Calculated properties

## CsZnAs in P63/mmc
vdW-DF-cx results
θD^el: 227.7 K

## ScPdAs in Pnma, No. 62
PET-OMat-S (machine-learned potential) results
θD^el: 352.8 K

## Mg2AuGaSe4 in I-42m, No. 121
DFT (PBEsol) results
θD^el: 200.6 K

## ordered ZnSe0.25Te0.75 in P3m1, No. 156
hybrid DFT (HSE06) results
θD^el: 233.1 K

## CaNb2O6 in C2/m, No. 12
DFT (PBEsol) results
θD^el: 469.1 K

## ordered AgAlS0.5Te1.5 in C2, No. 5
DFT (PBEsol) results
θD^el: 206.8 K

## NbNi in P4/mmm, No. 123
DFT (PBEsol) results
θD^el: 343.9 K

## ZrAg2In in P4mm, No. 99
DFT (PBEsol) results
θD^el: 222.7 K

## CaInO6I in P312, No. 149
GAM results
θD^el: 405.4 K

## BaLa3 in P4/mmm, No. 123
DFT (PBEsol) results
θD^el: 151.6 K

## Al3PAs2 in Imm2, No. 44
GFN1-xTB (tight binding) results
θD^el: 367.1 K

## Mo2GaC in P-6m2, No. 187
hybrid DFT (HSE06) results
θD^el: 579.9 K

## Ba2CN2Cl2 in C2/m, No. 12
DFT (PBEsol) results
θD^el: 211.2 K

## Al3PAsSb in Imm2
PET-OMat-S (machine-learned potential) results
θD^el: 364.0 K

## ordered In0.5Ga0.5P0.75Sb0.25 in R3m, No. 160
DFT (PBEsol) results
θD^el: 300.3 K

## KLi2PS4 in I-42m
DFT (PBEsol) results
θD^el: 342.7 K

## Nb2AuC in R-3m, No. 166
DFT (PBEsol) results
θD^el: 388.2 K

## ScZnIn in F-43m, No. 216
DFT (PBEsol) results
θD^el: 330.9 K

## RbZnSb in P63/mmc, No. 194
DFT (PBEsol) results
θD^el: 210.7 K

## La2Pt2Mg in Immm, No. 71
DFT (PBEsol) results
θD^el: 201.3 K

## Ti2Ir in I4/mmm
DFT (PBEsol) results
θD^el: 422.1 K

## MgSe in R3m, No. 160
PET-OMAD-S (machine-learned potential) results
θD^el: 203.2 K

## ZnPbSn2S2Se2 in P2/m, No. 10
PET-OMAD-S (machine-learned potential) results
θD^el: 209.8 K

## Cd2AlBiO6 in R3, No. 146
DFT (PBEsol) results
θD^el: 437.9 K

## PdCuO2 in R-3m, No. 166
DFT (PBEsol) results
θD^el: 376.1 K

## Hf2ZrTaN4 in Pmm2, No. 25
DFT (PBEsol) results
θD^el: 540.5 K

## ScZn2Si in P4/mmm, No. 123
DFT (PBEsol) results
θD^el: 474.0 K

## 2H-GaAs
DFT (PBEsol) results
θD^el: 331.7 K
measured: GaAs (F-43m): Debye temperature = 360 K (300 K)

## Sr4AsSe2I in P2/m, No. 10
B3LYP results
θD^el: 231.6 K

## Cs3RbAg2Bi2 in Pm
DFT (PBEsol) results
θD^el: 95.82 K
mh* (harmonic average over directions): 2.905 m_e

## Mg3Hg2O5 in C2/m
DFT (PBEsol) results
θD^el: 266.1 K

## FrRb3Br4 in Cmmm, No. 65
DFT (PBEsol) results
θD^el: 121.9 K